Simulation summary

Q: What does DFT-r2SCAN give for the (100) surface of Y3ScIn12 (P4/mmm) (ending in 8 In over Y3ScIn4 and, on the other side, ending in Y3ScIn4 over 8 In)?
A: The average surface energy is 0.84 J m-2 and the mean surface stress (fxx + fyy)/2 (tension positive) is 1.9 N/m.

Q: What does DFT-r2SCAN give for the (20-1) IrO6ScSr2 surface (C2/m) (terminated by 2 O over Sr and, on the other side, terminated by Sc over 2 O)?
A: The average surface energy is 1.84 J m-2 and the mean surface stress (fxx + fyy)/2 (tension positive) is 0.5 N/m.